| Crystal | Symmetry | Functional | Result |
|---|---|---|---|
| BiAuPd<sub>6</sub> | P4/mmm | r²SCAN | L* (CIELAB colour) 83; a* coordinate in CIELAB color space 1; CIE 1976 b* coordinate 2; chroma C* 2 |
| InPtPd<sub>14</sub> | Amm2 | r²SCAN | absolute local spin moment on Pt including SOC 0.20 μB; total spin magnetization with SOC 3.28 μB per formula unit |